Computed values

Within r2SCAN+U, CoNi₃MgO₆ in C2, No. 5 is found to have a volumetric mass density of 5.56 g/cm³.
Ti₂BaSe₅ in P1̄, No. 2 was studied in r2SCAN, where its volumetric mass density equals 4.59 g/cm³, its energy relative to competing phases equals 87 meV atom⁻¹ and its crystal binding energy relative to isolated atoms equals 4.51 eV per atom.
Within r2SCAN, fluorite calcium difluoride is found to have a volumetric mass density of 3.22 g/cm³ and a crystal binding energy relative to isolated atoms of 5.53 eV per atom. Measurements on it find a density of 3.18 g/cm³ (cubic, 293 K) and a cohesive energy of 5.35 eV per atom.
Nb4GaC2 in Cmcm was studied in r2SCAN, where its volumetric mass density equals 7.91 g/cm³, its energy relative to competing phases equals 26 meV atom⁻¹, its crystal binding energy relative to isolated atoms equals 6.85 eV per atom and its D(E_F) equals 0.42 per eV per atom.
CoCO₃F in P2/c, No. 13 was studied in r2SCAN+U+rVV10, where its volumetric mass density equals 3.78 g/cm³ and its energy relative to competing phases equals 82 meV atom⁻¹.
Within r2SCAN+U, Al2Ti3O5 in C2/m is found to have a volumetric mass density of 4.35 g/cm³ and an energy relative to competing phases of 257 meV atom⁻¹.
Mn6AlSb in P4/mmm was studied in r2SCAN, where its volumetric mass density equals 6.47 g/cm³, its energy relative to competing phases equals 33 meV atom⁻¹, its crystal binding energy relative to isolated atoms equals 3.31 eV per atom and its D(E_F) equals 0.40 per eV per atom.
Within r2SCAN, Ga₂SiO₅ in Pnma, No. 62 is found to have a volumetric mass density of 4.57 g/cm³, an energy relative to competing phases of 18 meV atom⁻¹ and a crystal binding energy relative to isolated atoms of 5.49 eV per atom.
BiZn₂Au in P2₁/m, No. 11 was studied in r2SCAN+rVV10, where its volumetric mass density equals 10.87 g/cm³, its energy relative to competing phases equals 23 meV atom⁻¹, its crystal binding energy relative to isolated atoms equals 2.56 eV per atom and its D(E_F) equals 0.22 per eV per atom.
Within r2SCAN, NbZr₂SrN₅ in C2/m, No. 12 is found to have a volumetric mass density of 6.08 g/cm³, an energy relative to competing phases of 5 meV atom⁻¹ and a crystal binding energy relative to isolated atoms of 6.36 eV per atom.
Within r2SCAN, strontium carbonate (SrCO₃) in Cmcm, No. 63 is found to have a volumetric mass density of 2.86 g/cm³, an energy relative to competing phases of 138 meV atom⁻¹ and a crystal binding energy relative to isolated atoms of 5.91 eV per atom. In the lab, SrCO3 (Pnma) shows a density of 3.7 g/cm³ (288 to 298 K).
CdTh₅As₄ in R3m, No. 160 was studied in r2SCAN+rVV10, where its volumetric mass density equals 9.34 g/cm³, its energy relative to competing phases equals 113 meV atom⁻¹, its crystal binding energy relative to isolated atoms equals 5.73 eV per atom and its D(E_F) equals 0.62 per eV per atom.
VZrGe₂ in P2₁/m, No. 11 was studied in r2SCAN, where its volumetric mass density equals 6.94 g/cm³, its energy relative to competing phases equals 194 meV atom⁻¹, its crystal binding energy relative to isolated atoms equals 5.00 eV per atom and its D(E_F) equals 0.41 per eV per atom.
Ag2Zn2SiO5 in P1 was studied in r2SCAN, where its volumetric mass density equals 5.93 g/cm³, its energy relative to competing phases equals 41 meV atom⁻¹, its crystal binding energy relative to isolated atoms equals 4.34 eV per atom and its D(E_F) equals 0.04 per eV per atom.
Within r2SCAN+U, Mo₂GaMnNiLi₃O₈ in C222, No. 21 is found to have a volumetric mass density of 5.56 g/cm³ and an energy relative to competing phases of 57 meV atom⁻¹.
ZnAgBSe₃ in I2₁2₁2₁, No. 24 was studied in r2SCAN+rVV10, where its volumetric mass density equals 5.80 g/cm³, its energy relative to competing phases equals 42 meV atom⁻¹ and its crystal binding energy relative to isolated atoms equals 3.56 eV per atom.
PtGeO₃ in P1̄, No. 2 was studied in r2SCAN, where its volumetric mass density equals 9.98 g/cm³ and its D(E_F) equals 0.14 per eV per atom.
Within r2SCAN+rVV10, ScLaC₂ in C2/m, No. 12 is found to have a volumetric mass density of 5.03 g/cm³, an energy relative to competing phases of 86 meV atom⁻¹, a crystal binding energy relative to isolated atoms of 6.35 eV per atom and a D(E_F) of 0.18 per eV per atom.
ScSi₃N₅ in P6₃/mmc, No. 194 was studied in r2SCAN, where its volumetric mass density equals 3.71 g/cm³, its energy relative to competing phases equals 343 meV atom⁻¹ and its crystal binding energy relative to isolated atoms equals 5.80 eV per atom.
Within r2SCAN, Be₆C₂O₃ in R3̄c, No. 167 is found to have a volumetric mass density of 1.38 g/cm³, an energy relative to competing phases of 855 meV atom⁻¹ and a crystal binding energy relative to isolated atoms of 5.12 eV per atom.
Sc₂MgO₄ in Pnma, No. 62 was studied in r2SCAN, where its volumetric mass density equals 3.86 g/cm³, its energy relative to competing phases equals 166 meV atom⁻¹ and its crystal binding energy relative to isolated atoms equals 6.46 eV per atom.
Within r2SCAN+U+rVV10, MgGeTeO₆ in P312, No. 149 is found to have a volumetric mass density of 5.53 g/cm³.
Within r2SCAN, Bi₃NiCs₅ in Cmcm, No. 63 (no spin) is found to have a volumetric mass density of 5.14 g/cm³, a crystal binding energy relative to isolated atoms of 1.96 eV per atom and a D(E_F) of 0.659 per eV per atom.
Within r2SCAN+rVV10, Mo₂Sb₃P₂ in C2/m, No. 12 is found to have a volumetric mass density of 6.90 g/cm³, an energy relative to competing phases of 371 meV atom⁻¹, a crystal binding energy relative to isolated atoms of 3.97 eV per atom and a D(E_F) of 0.74 per eV per atom.